Computed values

Cd<sub>2</sub>Sn<sub>3</sub>O<sub>8</sub> (space group C2/m, #12) by SevenNet-0 (machine-learned potential) (remark: without LO-TO splitting) -> highest phonon wavenumber at q = 0 (without LO–TO splitting) 599 1/cm
Zn<sub>2</sub>Cd<sub>4</sub>SeTe<sub>5</sub> (space group P3m1, #156), (0001) in-plane biaxial strain of +3% by r2SCAN50 -> calculated smallest direct gap 3.506 eV
NaRuPb<sub>2</sub>O<sub>6</sub> (space group R3, #146) by r2SCAN -> crystallographic density D<sub>x</sub> 7.814 g/cc, cell length a 5.648 Å
Cs3Ag2Cl2Br3 (space group I4/mmm), +2% uniaxial strain along [110] by LDA (VWN) -> calculated electronic band gap 1.80 eV